First-principles data

monoclinic hafnia (space group P21/c), Si_Hf–Li_i pair, charge -1 | r2SCAN (remark: such values missed their lab check, which had only other elements) | initial-state Hf 4f binding-energy shift from the perfect crystal (one atom 3.1 Å from the defect's centre) -0.35 eV | initial-state Hf 4f binding-energy shift from the perfect crystal (one atom 3.2 Å from the defect's centre) -0.40 eV | initial-state Hf 4f binding-energy shift from the perfect crystal (one atom 3.3 Å from the defect's centre, the lower in value of 2 sorts there) -0.40 eV | initial-state Hf 4f binding-energy shift from the perfect crystal (one atom 3.3 Å from the defect's centre, the higher in value of 2 sorts there) -0.33 eV | initial-state Hf 4f binding-energy shift from the perfect crystal (one atom 3.8 Å from the defect's centre) -0.12 eV
zircon-type hafnium orthosilicate, Y_Hf–H_i pair, charge 0 | r2SCAN (remark: such values missed their lab check, which had only other elements) | initial-state Hf 4f binding-energy shift from the perfect crystal (one atom 3.1 Å from the defect's centre) 0.20 eV